| Compound | Space group | Method | net spin moment [μB/atom] |
|---|---|---|---|
| PaRuGa₂ | Cmcm, orthorhombic | r2SCAN meta-GGA | 0.0 |
| IrSnAs | F4̄3m, cubic | r2SCAN meta-GGA | 0.0 |
| ThB₂C | R3̄m, rhombohedral | r²SCAN+rVV10 | 0.0 |
| Zn₂(BO₃)(OH) | P2₁, monoclinic | r²SCAN+rVV10 | 0.0 |
| Li₂BiCo₃O₈ | R3̄m, rhombohedral | r²SCAN+U | 0.0 |
| Li₂Th₅As₂O₈ | I4/mmm, tetragonal | r2SCAN meta-GGA | 0.0 |
| Hg₂S₃O₁₀ | P2/c, monoclinic | r2SCAN meta-GGA | 0.0 |
| Ba₃(CN₂)Cl₄ | R3̄m, rhombohedral | r²SCAN+rVV10 | 0.0 |
| LuTcB₄ | P6/mmm, hexagonal | r2SCAN meta-GGA | 0.2 |
| Al₂Ti₃S₆Cl₆ | P3̄1m, trigonal | r²SCAN+D4 | 0.0 |
| Sn₂NbS₂ | R3m, rhombohedral | DFT-LDA | 0.0 |
| CsNbMoO₆ | P4₁, tetragonal | r2SCAN meta-GGA | 0.0 |
| RbCuTeO₃ | P2₁/m, monoclinic | r2SCAN meta-GGA | 0.0 |
| TaMoS₄ | Cm, monoclinic | r2SCAN meta-GGA | 0.0 |
| Ba₉Nb₂O₈(PO₄)₄ | P3̄m1, trigonal | r2SCAN meta-GGA | 0.0 |
| Ba₂NiTiO₅ | P4/mmm, tetragonal | r²SCAN+rVV10 | 0.2 |